Calculated properties

Compound & Case & Functional & Remark & Result \\
\hline
amorphous Ga-Zn oxide (Ga:Zn = 1:5) & nearest metal to an H on metal at an O vacancy holding two H (charge 0) & LAK ΔSCF on r2SCAN geometries & not checked against measurements; a learned potential made the glass; most sites include a lasting rearrangement of the glass & shift in Zn 2p core-electron binding energy (ΔCEBE) from the Zn average of the film without defects, maximum of 10 zinc sites 0.66 eV; 1σ of the Zn 2p CLS (N = 10 sites with Zn as that atom) 0.32 eV \\
amorphous In-Zn mixed oxide with a molar In-to-Zn ratio of 1:1 & Zn atom (neighbours O at 1.92, 1.96 and 1.97 Å; H at 1.73 Å; nearest metal Zn at 2.86 Å; 1.73 Å from the defect) at interstitial H (charge -1; as H on metal; nearest metals Zn at 1.7 Å, In at 1.9 Å, Zn at 2.9 Å, Zn at 3.3 Å and Zn at 3.4 Å) & HSE06 ΔSCF on r2SCAN geometries & not checked against measurements; a learned potential made the glass; usually not the lowest form at this charge; includes a lasting rearrangement of the glass; without the cell's charged background, about 0.2 eV higher per unit of positive charge & Zn 2p core-level binding energy shift relative to the Zn average in the defect-free film 0.19 eV \\
a-In–Ga–Zn–O with cation ratio In:Ga:Zn = 2:1:1 & Zn atom (with a share of the trapped electrons; neighbours O at 1.88, 2.04 and 2.27 Å; nearest metal In at 2.80 Å; 1.6 Å from the defect) at an O vacancy with one H 2.6 Å away (charge -1; as H on metal; the missing O was bonded to 2 In and 2 Zn; the metals nearest to the vacant site are Zn at 1.6 Å, In at 1.9 Å, In at 2.1 Å, Zn at 2.5 Å and Zn at 3.5 Å) & HSE06 ΔSCF on r2SCAN geometries & not checked against measurements; a learned potential made the glass; metals trap two of the electrons, and in HSE06 such forms are almost never as stable as charge +1; without the cell's charged background, about 0.2 eV higher per unit of positive charge & Zn 2p core-level binding energy shift relative to the Zn average in the defect-free film 0.40 eV \\
a-In–Ga–Zn–O with cation ratio In:Ga:Zn = 2:1:3 & Zn atom (neighbours O at 1.96, 2.11, 2.15, 2.18 and 2.18 Å; nearest metal Ga at 2.84 Å; 2.64 Å from the defect) at interstitial H (charge +1; as a hydroxyl; nearest metals Zn at 2.4 Å, Ga at 2.4 Å, In at 2.4 Å, Zn at 2.6 Å and In at 2.7 Å) & r2SCAN ΔSCF & not checked against measurements; a learned potential made the glass; includes a lasting rearrangement of the glass; without the cell's charged background, about 0.2 eV higher per unit of positive charge & Zn 2p core-level binding energy shift relative to the Zn average in the defect-free film 0.37 eV \\